{"compound": "MoNb2TaW12", "space_group": "Fmmm, no. 69", "method": "r²SCAN", "mass density [g/cm3]": 17.09, "average nearest-neighbor distance ⟨d_NN⟩ [Å]": 2.742, "a-axis length [Å]": 6.370, "lattice constant b [Å]": 9.042, "c-axis lattice parameter [Å]": 18.01, "mean Mo–neighbor distance (8 nearest neighbors) [Å]": 2.761}
{"compound": "Pb3S2Se3Sn2", "space_group": "R3m, no. 160", "system": "Br atom occupying a S lattice site (Br_S) (next to 6 Pb), Br doping level: 12.5%", "method": "HSE", "calculated largest eigenvalue gap in the neighborhood of the Fermi level [eV]": 0.499, "calculated E_LUMO − E_HOMO [eV]": 0.000}